Calculations on cubic MgZnAl<sub>4</sub>O<sub>8</sub> (space group F-43m) with HSE06+D3(BJ) (remark: doubtful: it includes the strain energy of another functional's geometry) yield an enthalpy of mixing ΔH<sub>mix</sub> from the Fd-3m end members MgAl<sub>2</sub>O<sub>4</sub> and ZnAl<sub>2</sub>O<sub>4</sub> of -1.268 meV per atom.
Calculations on YLuO3 (space group P-3m1) with DFT-PBE yield a calculated band gap of 4.22 eV.